orthorhombic Fe3K2S4 (space group Ibam, No. 72)
functional: r2SCAN meta-GGA
crystallographic density Dx: 3.23 g cm⁻³
energy above the lowest-energy combination of other phases: -7 meV atom⁻¹
cohesive energy per atom: 4.00 eV atom⁻¹

cubic Pb2K2O3 (space group I2_13, No. 199)
functional: GGA-PBE
crystallographic density Dx: 5.59 g cm⁻³
energy above the lowest-energy combination of other phases: -44 meV atom⁻¹
cohesive energy per atom: 3.68 eV atom⁻¹
experiment: density = 5.98 g/cm³ (cubic)

cubic Ga2Zn2Ni (space group Pn-3m, No. 224)
functional: r2SCAN meta-GGA
crystallographic density Dx: 6.64 g cm⁻³
energy above the lowest-energy combination of other phases: 140 meV atom⁻¹
cohesive energy per atom: 2.73 eV atom⁻¹
Fermi-level density of states: 0.58 per eV per atom

hexagonal Mn2MgTe3 (space group P6_3/mcm, No. 193)
functional: r²SCAN+rVV10
crystallographic density Dx: 5.77 g cm⁻³
energy above the lowest-energy combination of other phases: 20 meV atom⁻¹
cohesive energy per atom: 3.40 eV atom⁻¹

rhombohedral Ca2PF (space group R-3m, No. 166)
functional: r2SCAN meta-GGA
crystallographic density Dx: 2.59 g cm⁻³
energy above the lowest-energy combination of other phases: 214 meV atom⁻¹
cohesive energy per atom: 4.32 eV atom⁻¹

hexagonal ReMoC (space group P6_3mc, No. 186)
functional: GGA-PBE
crystallographic density Dx: 13.53 g cm⁻³
energy above the lowest-energy combination of other phases: 105 meV atom⁻¹
cohesive energy per atom: 7.32 eV atom⁻¹
Fermi-level density of states: 0.80 per eV per atom

HfTiMn4Rh6 (space group C2/m)
functional: GGA-PBE
crystallographic density Dx: 9.94 g cm⁻³
energy above the lowest-energy combination of other phases: 18 meV atom⁻¹
cohesive energy per atom: 5.60 eV atom⁻¹
Fermi-level density of states: 0.28 per eV per atom

triclinic Tl4CsClF4 (space group P-1, No. 2)
functional: r²SCAN+rVV10
crystallographic density Dx: 6.93 g cm⁻³
cohesive energy per atom: 3.39 eV atom⁻¹